DFT results

rev-vdW-DF2 on r2SCAN+rVV10 geometries predicts that one Ar atom in a-SiO2 (normal density, bond-switching model) (remark: the same calculation in r2SCAN+rVV10 missed its lab check on average over such films; the glass is a bond-switching model) has a median Ea for permeation (highest transition state on the easiest route through the glass vs. the free gas, n = 5 cells) of 1.04 eV and a median Ea for diffusion (highest transition state on the easiest route through the glass vs. the most stable site, n = 5 cells) of 1.15 eV.

r2SCAN+rVV10 gives one H2O molecule in OSG (SiCOH) with two methyl groups per three Si atoms (modeled as Si27C18O45H54) (at the bottleneck of one simulation cell, centered 2.37 Å from the nearest atom of the unperturbed glass, shortest guest–host contact H···H 2.08 Å) (remark: not checked against measurements; the glass is a bond-switching model; a lower path may be missing) an energy barrier for permeation from the gas phase to the highest saddle point on the most favourable path through the glass of -0.21 eV, an ETS − E_min for diffusion (TS: highest point of the easiest path through the glass, min: lowest-energy site) of 0.33 eV and a permeation-barrier zero-point correction ΔE_ZPE of 0.04 eV.